{"formula": "zinc oxide", "case": "+1.6% strain along the [1-100] axis, no transverse cell relaxation", "xc": "PBE", "energy relative to the unstrained cell [meV/atom]": 1.849, "uniaxial stress, positive in tension [GPa]": 2.976}
{"formula": "MnFe2PdNi2", "sg": "Cm", "case": "+2.4% biaxial strain in the (001) plane", "xc": "SevenNet-l3i5 (machine-learned potential)", "energy relative to the unstrained cell [meV/atom]": 8.180, "mean in-plane stress, positive in tension [GPa]": 4.061}
{"formula": "AgY2Ge2", "sg": "No. 127", "case": "(100) in-plane biaxial strain of +2%", "xc": "PBEsol", "energy relative to the unstrained cell [meV/atom]": 7.664, "mean in-plane stress, positive in tension [GPa]": 2.789}
{"formula": "Sc2InAl2N5", "sg": "I4/mmm", "case": "+1% uniaxial strain along [001]", "xc": "PBEsol", "energy relative to the unstrained cell [meV/atom]": 0.848, "uniaxial stress, positive in tension [GPa]": 2.682}
{"formula": "Al2NP", "sg": "No. 160", "case": "(0001) in-plane biaxial strain of -1.5%", "xc": "MACE-MPA-0 (machine-learned potential)", "energy relative to the unstrained cell [meV/atom]": 4.553, "mean in-plane stress, positive in tension [GPa]": -3.196}
{"formula": "Fe2CoNi", "sg": "No. 123", "case": "+1% equibiaxial strain in (100), other strain components zero", "xc": "MEAM (force field)", "energy relative to the unstrained cell [meV/atom]": 2.814, "mean in-plane stress, positive in tension [GPa]": 3.805}
{"formula": "tungsten disulfide", "sg": "No. 194", "case": "(0001) in-plane biaxial strain of -1%", "xc": "PBE+D3(BJ)", "energy relative to the unstrained cell [meV/atom]": 3.358, "mean in-plane stress, positive in tension [GPa]": -3.139}
{"formula": "ordered Ga1.5Al0.5O3", "sg": "No. 8", "case": "-3.6% strain along the [010] axis, no transverse cell relaxation", "xc": "PET-OMAD-S (machine-learned potential)", "energy relative to the unstrained cell [meV/atom]": 15.48, "uniaxial stress, positive in tension [GPa]": -13.76}